Simulation summary

[ωB97M-V//ωB97X-D3(BJ)] gas-phase dissociation Sn(iPr)(NMe2)⁺ → Sn(iPr)⁺ + NMe2 (remark: not checked against measurements): D(0 K) = 1.99 eV
[PW6B95-D3(BJ) on a saddle from the learned potential OrbMol-v2] insertion reaction WO2Cl2 + SiF2 → WO2(SiClF2)Cl in the gas phase (remark: not checked against measurements; DFT didn't confirm this saddle): relative electronic energy ΔE of the singlet TS (separated reactants as zero) = -11.4 kJ/mol
[HSE06] WCoP in Pnma, r2SCAN structure, axes b < a < c: areal ballistic conductance for transport normal to the (111) plane = 0.344 ×10¹⁵ S/m²
[ωB97M-V//r²SCAN+rVV10] SiH4 adsorbed on amorphous Si3N4 with 4.3 F and 4.3 NH per nm², coverage 0.86 per nm², intact (remark: not checked against measurements; one small patch, and a learned potential made the glass; the surface is metastable, as it has a lower form): adsorption energy (negative if bound) = -0.33 eV
[rev-vdW-DF2] Ti(CH3CH(CH3)O)3(NH3) adsorbed on N/Ti-terminated TiN(100): shortest Ti–N bond length between adsorbate and surface = 1.94 Å, shortest bond between an Ti atom of the adsorbate and an Ti atom of the surface = 2.88 Å, shortest O–Ti bond length between adsorbate and surface = 2.11 Å, length of the longest C-C bond within the adsorbed species = 1.53 Å, largest Ti-O bond length inside the adsorbate = 1.99 Å, carbon–oxygen bond length in the adsorbate = 1.42 Å
[r²SCAN+rVV10] one Ga atom on freestanding graphene containing a 55-77 Stone-Wales defect, at the transition state for crossing the sheet: atom–sheet distance, measured from the sheet's mid-plane = 1.57 Å, Bader charge on the Ga atom = 0.76 e, Hirshfeld spin population of Ga, N↑ − N↓ = 0.16 μ_B, total magnetic moment = 1 μ_B, shortest Ga-C distance = 2.01 Å, E_def(sheet) = 7.23 eV
[r²SCAN-D4//ωB97X-D3(BJ)] gas-phase dissociation GeHMe → GeH + CH3 (remark: not checked against measurements): BDE at 0 K = 2.51 eV
[LDA] antipolar orthorhombic (Pbca) ZrO2 with Y on 6.25% of the cation sites and Ta on 6.25% of the cation sites, stress-free, one quasi-random Zr28Y2Ta2O64 cell (remark: not checked against measurements): shortest lattice parameter of the pseudocubic cell = 4.994 Å, intermediate pseudocubic lattice constant = 5.038 Å, longest edge of the pseudocubic cell = 5.212 Å
[PBEsol ΔSCF on r²SCAN+rVV10 geometries] pristine p(2×2)-reconstructed Ge(100) with buckled dimers, O atom (bonded to H and C) of intact adsorbed HCOOH, θ = 0.78 nm⁻² (remark: less sure, as electrons probably drifted into a level that the hole pulls down): O 1s core-level binding energy (CLBE, from the surface's pre-adsorption vacuum level, aligned to one measured peak) = 538.94 eV
[PBE0-D3(BJ)] gaseous GaMe2(dmp), dmp: 3-dimethylaminopropyl: dipole moment of the molecule, μ = 3.57 D, E(HOMO) = -6.44 eV, calculated E_LUMO − E_HOMO = 6.10 eV, zero-point energy (ZPE) = 631.2 kJ/mol, molar entropy under standard conditions of pressure, 298 K = 467 J/(mol K), harmonic frequency of the mode with the highest IR intensity = 3032 cm⁻¹
[rev-vdW-DF2] H2O adsorbed on Ni(111) (remark: this method missed its lab check on binding energies): ΔG_ads (harmonic approximation, 200 °C, 10 Pa) = 0.59 eV, ΔG_ads (harmonic approximation, 300 °C, 10 Pa) = 0.79 eV, ΔG_ads (harmonic approximation, 400 °C, 10 Pa) = 0.99 eV
[r²SCAN] 2H-WSe2, hydrogen–vacancy defect pair (H_i–V_Se), 2H polytype, at the measured lattice, charge +1, C3v symmetry, local vibrational mode: the 2nd highest of 2, 2-fold degenerate: change in harmonic wavenumber upon deuteration at the defect's H site = -237.7 cm⁻¹, ratio of harmonic wavenumbers before and after replacing the H atom in the defect with deuterium = 1.412
[r²SCAN] a-InGaO (In:Ga = 3:1), O atom (bonded to 1 In and 2 Ga; 3.43 Å from the defect) at interstitial H (charge +1; as a hydroxyl; nearest metals In at 2.4 Å, Ga at 2.7 Å, In at 2.7 Å, In at 2.8 Å and In at 2.9 Å) (remark: such values missed their lab check; a learned potential made the glass): electric quadrupole coupling constant C_Q of the O-17 nucleus = 3.22 MHz, asymmetry parameter of the nuclear quadrupole interaction = 0.77
[vdW-DF2] SiMe3Cl adsorbed on bare NiSi(010), in the setting Pnma, whose b is the shortest axis, molecularly adsorbed at 0.89 per nm² (remark: not checked against measurements; the thin slab distorts; the surface is metastable, as it has a lower form; at best metastable, as a reacted form is lower in r2SCAN+rVV10): adsorption energy (negative if bound) = -0.39 eV
[PW6B95-D3(BJ)//ωB97X-D3(BJ)] O + SiH(CH3)3 → OH + SiH(CH2)(CH3)2 (abstraction, gas phase) (remark: the same calculation in ωB97M-V missed its lab check on activation energies): 298 K activation enthalpy for the triplet channel measured from the separated-reactant asymptote = 7.3 kJ/mol
[HSE06] (Mg, Hf)-codoped w-AlN with Mg on 4.17% and Hf on 4.17% of cation sites, zero stress, one Al44Mg2Hf2N48 special quasirandom structure (SQS), single-domain (remark: not checked against measurements): stiffness matrix element C11 = 380 GPa, stiffness matrix element C12 = 141 GPa, stiffness matrix element C13 = 115 GPa, stiffness matrix element C33 = 338 GPa, stiffness matrix element C44 = 116 GPa
[rev-vdW-DF2] RhCl2 on CO/Rh(211) at a precoverage of 5.6 CO/nm², simulation cell of 1.07 nm² in the surface plane: shortest bond between an Rh atom of the adsorbate and an Rh atom of the surface = 2.61 Å, shortest Cl–Rh bond length between adsorbate and surface = 2.40 Å, rhodium–chlorine bond length in the adsorbate = 2.42 Å
[r²SCAN + SOC + Boltzmann transport] Ta2N in P-3m1, No. 164 (remark: the same calculation in r2SCAN missed its lab check): ρph along the a axis at 673 K = 62.2 uOhm cm, phonon-limited electrical resistivity along c at 673 K = 34.2 uOhm cm, ρph,avg at 673 K (average over directions) = 48.9 uOhm cm
[harmonic transition-state theory on rev-vdW-DF2] Al(acac)I* → Al(acac)* + I* on the Al/Ni-terminated NiAl(110) surface, acac: acetylacetonate (remark: this method missed its lab check on barriers; the saddle has no imaginary mode on a rigid slab; an earlier saddle may be higher): log10 of the forward rate constant in s⁻¹ at 200 °C = 10.1, log10 of the forward rate constant in s⁻¹ at 300 °C = 10.6, log10 of the forward rate constant in s⁻¹ at 400 °C = 10.9, lg(k_rev/s⁻¹) at 300 °C, site-normalised, unit coverages = 10.9
[harmonic transition-state theory on optB88-vdW//rev-vdW-DF2] the reaction Ru(EtCp)(dmpd)* → Ru(EtCp)* + dmpd* on Ru(0001) precovered with 1.3 dmpd per nm², 1.59 nm² cell, dmpd: 2,4-dimethylpentadienyl (remark: the same calculation in rev-vdW-DF2 missed its lab check on clean surfaces' barriers; any barrier to entering the layer is left out; only an estimate, as no saddle converged; may be too fast, as any rise to the separated fragments isn't counted): log10 of the reactive sticking coefficient at 300 °C, neglecting site blocking by the layer = -3.1
[B2GP-PLYP-D3(BJ)//ωB97X-D3(BJ)] gas-phase dissociative ionization e⁻ + NEt3 → NEt2 + C2H5⁺ + 2 e⁻, parent molecule: triethylamine (remark: this method's mean absolute error is over its lab check's limit): thermodynamic threshold (T = 0 K) = 11.14 eV
[HSE06 on r²SCAN geometries] amorphous Ga-Zn oxide (Ga:Zn = 5:1), Ga atom (bonded to 5 O; to 4 O without the defect; 2.88 Å from the defect) at interstitial H (charge -1; as a hydroxyl; nearest metals Ga at 2.3 Å, Ga at 2.4 Å, Ga at 2.4 Å, Ga at 2.9 Å and Ga at 3.0 Å) (remark: such values missed their lab check; a learned potential made the glass; metals trap two of the electrons, and in HSE06 such forms are almost never as stable as charge +1): nuclear quadrupole coupling constant C_Q of ⁷¹Ga = -8.7 MHz
[rev-vdW-DF2 with HSE06 band edges] CdI2-type HfS2, interstitial chlorine (Cl_i), each chemical potential set to the energy per atom of the pure element (remark: a lower state may be missing; the guest may have taken a host atom's site; not converged with the cell's size; not checked against measurements): defect formation energy E^f for a mid-gap Fermi level = 0.45 eV, ground-state defect charge for EF − EV = Eg/2 = 1 e
[LAK on r²SCAN geometries] amorphous InGaZnO_x (In/Ga/Zn molar ratio 4/2/3), O atom (neighbours Ga at 1.90 Å (which has 4 O), Ga at 1.92 Å (4 O), In at 2.17 Å (3 O); 3.79 Å from the defect) at an O vacancy holding one H (charge 0; as H on metal; the missing O was bonded to 2 In and 1 Zn; nearest metals In at 1.8 Å, Zn at 2.0 Å, In at 2.2 Å, In at 3.5 Å and Ga at 3.5 Å) (remark: not checked against measurements; a learned potential made the glass; it may ionize in a larger cell; this form is never the stable one in HSE06): ¹⁷O isotropic hyperfine coupling constant = -33.8 MHz, smallest-magnitude ¹⁷O A-tensor principal component = -26.0 MHz, intermediate-magnitude principal component of the oxygen-17 hyperfine interaction = -26.2 MHz, largest-magnitude principal component of the oxygen-17 hyperfine interaction = -49.3 MHz
[PBEsol ΔSCF on HSE06 geometries] SiO2/Si(001) under 1.5% biaxial compressive strain, Si atom (bonded to 1 O at 1.66 Å and 3 Si at 2.28 to 2.54 Å; 1.3 Å from the defect's centre; 0.9 Å into the Si from the interface) at an O vacancy (charge 0; 0.4 Å into the Si from the interface) in a stack (remark: atoms' shifts narrowly missed their lab check; one small model of the interface; the frozen core made Si's shifts 12% too large in test molecules): defect-induced shift in the Si 2p binding energy of the same atom = -0.48 eV, contribution of initial-state effects to the silicon 2p XPS shift compared with the same atom without the defect = -0.02 eV, core-hole screening contribution to the Si 2p shift with respect to the same atom in the absence of the defect = -0.46 eV
[r²SCAN] ZrGeTe in P4/nmm, r2SCAN structure: areal ballistic conductance for transport normal to the (001) plane = 0.0742 ×10¹⁵ S/m², areal ballistic conductance for transport normal to the (100) plane = 0.302 ×10¹⁵ S/m², areal ballistic conductance for transport normal to the (110) plane = 0.279 ×10¹⁵ S/m², areal ballistic conductance for transport normal to the (101) plane = 0.286 ×10¹⁵ S/m², areal ballistic conductance for transport normal to the (111) plane = 0.271 ×10¹⁵ S/m²
[r²SCAN] Al3Sc in Pm-3m, free-standing 1.18 nm thick (111) film, 5 atomic layers, with 3.5 Cl atoms/nm² adsorbed in an ordered layer on the top face, 300 K, current along [1-21] (remark: not checked against measurements): width-normalized ballistic conductance at ΔEF = -0.2 eV = 5.15 G₀/nm, width-normalized ballistic conductance at ΔEF = -0.1 eV = 3.98 G₀/nm, width-normalized ballistic conductance at ΔEF = +0.1 eV = 4.31 G₀/nm, width-normalized ballistic conductance at ΔEF = +0.2 eV = 4.63 G₀/nm
[LDA] rock-salt GaN doped with 8.33 at.% In (cation basis), zero stress, one Ga44In4N48 special quasirandom structure (SQS) (remark: the same calculation in r2SCAN+rVV10 missed its lab check): energy difference from the wurtzite phase, E − E_wurtzite = 851.1 meV per formula unit
[ωB97M-V//PBE0-D3(BJ)] gas-phase reaction AlBr3(thf) → AlBr3 + THF, thf: tetrahydrofuran (remark: this method missed its lab check): bond dissociation enthalpy at 298 K = 151.0 kJ/mol, ΔG_rxn at 298 K and 1 bar = 101 kJ/mol, ΔG_rxn at 500 K and 1 bar = 66 kJ/mol, ΔG_rxn at 700 K and 1 bar = 31 kJ/mol
[r²SCAN+rVV10] w-ZnO with 8.33% Se on the anion sublattice, Zn48O44Se4 cell at its equilibrium lattice parameters: effective coordination of Zn atoms = 3.8, average bond distance of Zn to its bonded neighbors = 1.982 Å, effective coordination of O atoms = 4.0, average bond distance of O to its bonded neighbors = 1.976 Å, effective coordination of Se atoms = 4.3, average bond distance of Se to its bonded neighbors = 2.397 Å
[r²SCAN+rVV10] ZrCl4 adsorbed on the bare (111) facet of Pt, molecularly adsorbed at 0.94 per nm²: total Bader charge summed over the adsorbate atoms, net of nuclear charge = 0.12 e, ΔΦ = 0.03 eV
[HSE06 on r²SCAN+rVV10 geometries] isolated slab with 8 metal-atom layers built from bulk ferroelectric Pca21 HfO2 in the (011) orientation, polar axis c, with 1 × (O²⁻ added on the positive face and O²⁻ taken off on the negative face) per 37 Å² cell (remark: not checked against measurements; includes the effect of the field from its faces' net charge; it may have no barrier to the lower form; only metastable): slab energy in excess of the bulk crystal divided by the total area of both surfaces = 1.762 J/m2, energy difference E − Em (m: bulk monoclinic P21/c phase) = 583.1 meV per cation